DFT results

When polar orthorhombic (Pca21) Hf0.5Zr0.5O2 with Y on 6.25% of the cation sites, compensating vacancies on 1.56% of the O sites and uncompensated vacancies on 3.12% of the O sites (stress-free, one quasi-random Hf15Zr15Y2O61 cell, uniform polarization reversal with the polar and spacer layers swapping roles) is calculated with DFT-LDA (remark: not checked against measurements; an electronic state is unsure), the reaction energy of polarization switching, E_final − E_initial, without dopant rearrangement is 16.4 meV per formula unit and the ferroelectric polarization Ps along c, half of the total reversal 2P_s is 51.6 μC/cm2.

We ran DFT-LDA on polar orthorhombic (Pca21) Hf0.5Zr0.5O2 with In on 12.5% of the cation sites and Nb on 12.5% of the cation sites (stress-free, one quasi-random Hf12Zr12In4Nb4O64 cell, uniform polarization reversal with the polar and spacer layers swapping roles) (remark: not checked against measurements) and found that its reaction energy of polarization switching, E_final − E_initial, without dopant rearrangement is -0.9 meV per formula unit and its ferroelectric polarization Ps along c, half of the total reversal 2P_s is 56.7 μC/cm2.

When polar o-Hf0.5Zr0.5O2 with 6.25% of the cations replaced by Ce ((111) film at +1% biaxial strain, one quasi-random Hf15Zr15Ce2O64 cell, uniform polarization reversal with the polar and spacer layers swapping roles) is calculated with r²SCAN+rVV10 (remark: not checked against measurements), the reaction energy of polarization switching, E_final − E_initial, without dopant rearrangement is 0.0 meV per formula unit, the ferroelectric polarization Ps along c, half of the total reversal 2P_s is 49.2 μC/cm2 and the out-of-plane spontaneous polarisation is 28.3 μC/cm2.

When polar o-HfO2 with 25% of the cations replaced by Zr (stress-free, one quasi-random Hf24Zr8O64 cell, uniform polarization reversal with the polar and spacer layers swapping roles) is calculated with DFT-LDA (remark: not checked against measurements), the reaction energy of polarization switching, E_final − E_initial, without dopant rearrangement is 0.1 meV per formula unit and the ferroelectric polarization Ps along c, half of the total reversal 2P_s is 56.8 μC/cm2.

We ran r²SCAN on polar orthorhombic (Pca21) HfO2 with Be on 3.12% of the cation sites and compensating vacancies on 1.56% of the O sites (stress-free, one quasi-random Hf31BeO63 cell, uniform polarization reversal with the polar and spacer layers swapping roles) (remark: not checked against measurements) and found that its reaction energy of polarization switching, E_final − E_initial, without dopant rearrangement is -2.3 meV per formula unit and its ferroelectric polarization Ps along c, half of the total reversal 2P_s is 45.7 μC/cm2.

We ran r²SCAN+rVV10 on HfO2:Zr in the polar orthorhombic phase at 25% cation substitution, the dopants filling adjacent (010) cation planes in turn (stress-free, Hf24Zr8O64 cell, uniform polarization reversal with the polar and spacer layers swapping roles) (remark: not checked against measurements) and found that its reaction energy of polarization switching, E_final − E_initial, without dopant rearrangement is 0.0 meV per formula unit and its ferroelectric polarization Ps along c, half of the total reversal 2P_s is 53.8 μC/cm2.

When polar orthorhombic (Pca21) ZrO2 with Nb on 3.12% of the cation sites and N on 1.56% of the anion sites (stress-free, one quasi-random Zr31NbO63N cell, uniform polarization reversal with the polar and spacer layers swapping roles) is calculated with r²SCAN (remark: not checked against measurements), the reaction energy of polarization switching, E_final − E_initial, without dopant rearrangement is 1.8 meV per formula unit and the ferroelectric polarization Ps along c, half of the total reversal 2P_s is 51.9 μC/cm2.

When polar orthorhombic (Pca21) Hf0.5Zr0.5O2 with Ga on 12.5% of the cation sites and Ta on 12.5% of the cation sites (stress-free, one quasi-random Hf12Zr12Ga4Ta4O64 cell, uniform polarization reversal with the polar and spacer layers swapping roles) is calculated with r²SCAN (remark: not checked against measurements), the reaction energy of polarization switching, E_final − E_initial, without dopant rearrangement is 9.8 meV per formula unit and the ferroelectric polarization Ps along c, half of the total reversal 2P_s is 29.2 μC/cm2.

We ran DFT-LDA on polar o-Hf0.5Zr0.5O2 with 6.25% of the cations replaced by Ti ((001) film at +1% biaxial strain, one quasi-random Hf15Zr15Ti2O64 cell, uniform polarization reversal through the tetragonal structure) (remark: not checked against measurements; the tetragonal structure is distorted) and found that its reaction energy of polarization switching, E_final − E_initial, without dopant rearrangement is 2.1 meV per formula unit and its ferroelectric polarization Ps along c, half of the total reversal 2P_s is 53.6 μC/cm2.

When polar orthorhombic (Pca21) HfO2 with Pb on 3.12% of the cation sites and compensating vacancies on 1.56% of the O sites (stress-free, one quasi-random Hf31PbO63 cell, uniform polarization reversal with the polar and spacer layers swapping roles) is calculated with r²SCAN+rVV10 (remark: not checked against measurements), the reaction energy of polarization switching, E_final − E_initial, without dopant rearrangement is 26.1 meV per formula unit and the ferroelectric polarization Ps along c, half of the total reversal 2P_s is 50.8 μC/cm2.

We ran GGA-PBEsol on polar orthorhombic (Pca21) ZrO2 with Sr on 3.12% of the cation sites and compensating vacancies on 1.56% of the O sites ((001) film at +2% biaxial strain, one quasi-random Zr31SrO63 cell, uniform polarization reversal through the tetragonal structure) (remark: not checked against measurements; the tetragonal structure is no minimum here, so the path may pass by others) and found that its reaction energy of polarization switching, E_final − E_initial, without dopant rearrangement is 16.6 meV per formula unit and its ferroelectric polarization Ps along c, half of the total reversal 2P_s is 41.8 μC/cm2.

We ran GGA-PBEsol on polar orthorhombic (Pca21) ZrO2 with Mg on 3.12% of the cation sites and compensating vacancies on 1.56% of the O sites ((001) film at +3% biaxial strain, one quasi-random Zr31MgO63 cell, uniform polarization reversal through the tetragonal structure) (remark: not checked against measurements; the tetragonal structure is no minimum here, so the path may pass by others) and found that its reaction energy of polarization switching, E_final − E_initial, without dopant rearrangement is 6.9 meV per formula unit and its ferroelectric polarization Ps along c, half of the total reversal 2P_s is 37.8 μC/cm2.